## CsH4AlO2F4 (space group C2/c)
DD-r2SCANH results
calculated widest DOS gap near the Fermi level EF: 12.12 eV
calculated HOMO-LUMO gap: 12.12 eV